Crystal	Space group	Method	Remark	Result
monoclinic NbPd	C2/m	PET-MAD-S 1.6 (machine-learned potential)	-	shear modulus (Hill average) 48.35 GPa; Young's modulus (Hill average) 133.0 GPa; Poisson's ratio (Hill average) 0.375; longitudinal speed of sound in a polycrystal 4.910 km/s; transverse speed of sound in a polycrystal 2.195 km/s; elastic Debye temperature 289.6 K
tetragonal Ti2Ag5	I4/mmm	EAM (force field)	-	shear modulus (Hill average) 29.51 GPa; Young's modulus (Hill average) 80.48 GPa; elastic constant C11 150.1 GPa; elastic constant C12 55.08 GPa; elastic constant C13 89.05 GPa; elastic constant C33 119.8 GPa
monoclinic Mg4Co	C2/c	EAM (force field)	doubtful: it relaxed to a cell whose proportions differ from the given one's by over 8%	shear modulus (Hill average) 11.35 GPa; Young's modulus (Hill average) 31.37 GPa; Poisson's ratio (Hill average) 0.382; longitudinal speed of sound in a polycrystal 4.897 km/s; transverse speed of sound in a polycrystal 2.138 km/s; elastic Debye temperature 261.0 K
tetragonal Ni12AgSn3	P4/mmm	MACE-MPA-0 (machine-learned potential)	-	shear modulus (Hill average) 77.57 GPa; Young's modulus (Hill average) 201.5 GPa; elastic constant C11 237.3 GPa; elastic constant C12 132.8 GPa; elastic constant C13 131.8 GPa; elastic constant C33 233.9 GPa
monoclinic La4Y2C3Se3	C2/m	r2SCAN	-	shear modulus (Hill average) 50.85 GPa; Young's modulus (Hill average) 127.7 GPa; Poisson's ratio (Hill average) 0.255; longitudinal speed of sound in a polycrystal 5.093 km/s; transverse speed of sound in a polycrystal 2.920 km/s; elastic Debye temperature 337.9 K
tetragonal Cu8As	I4/mmm	MACE-MPA-0 (machine-learned potential)	-	shear modulus (Hill average) 36.56 GPa; Young's modulus (Hill average) 99.85 GPa; elastic constant C11 185.1 GPa; elastic constant C12 70.93 GPa; elastic constant C13 113.5 GPa; elastic constant C33 148.4 GPa
Mg2HgS3	Fdd2	PBEsol	-	shear modulus (Hill average) 17.19 GPa; Young's modulus (Hill average) 46.94 GPa; Poisson's ratio (Hill average) 0.365
Zr2GaSeS3	C2/m	PET-OMat-S (machine-learned potential)	-	shear modulus (Hill average) 20.37 GPa; Young's modulus (Hill average) 51.04 GPa; highest zone-centre vibration of the computed cell 318.6 cm⁻¹; energy of mixing from Zr2GaSe4 and Zr2GaS4 in the P2/m structure 2.446 meV/atom; Poisson's ratio (Hill average) 0.253; longitudinal speed of sound in a polycrystal 3.869 km/s
Cr2Pd2C	R-3m	MACE-MPA-0 (machine-learned potential)	-	shear modulus (Hill average) 67.71 GPa; Young's modulus (Hill average) 178.2 GPa; elastic constant C11 243.4 GPa; elastic constant C12 97.88 GPa; elastic constant C13 113.5 GPa; elastic constant C33 342.2 GPa
tetragonal Ti2MoCr3	P4/mmm	MACE-MPA-0 (machine-learned potential)	-	shear modulus (Hill average) 51.53 GPa; Young's modulus (Hill average) 141.1 GPa; elastic constant C11 328.4 GPa; elastic constant C12 123.4 GPa; elastic constant C13 108.0 GPa; elastic constant C33 289.9 GPa
Y2Co2Zn	Immm	PET-OMat-S (machine-learned potential)	-	shear modulus (Hill average) 31.58 GPa; Young's modulus (Hill average) 84.57 GPa; Poisson's ratio (Hill average) 0.339; longitudinal speed of sound in a polycrystal 4.451 km/s; transverse speed of sound in a polycrystal 2.198 km/s; elastic Debye temperature 278.6 K
trigonal Ba3FeTaNbO9	P3m1	SevenNet-l3i5 (machine-learned potential)	-	shear modulus (Hill average) 38.50 GPa; Young's modulus (Hill average) 104.9 GPa; highest zone-centre vibration of the computed cell 755.0 cm⁻¹; energy of mixing from Ba3FeTa2O9 and Ba3FeNb2O9 in the P-3m1 structure -0.812 meV/atom; Poisson's ratio (Hill average) 0.363; longitudinal speed of sound in a polycrystal 5.119 km/s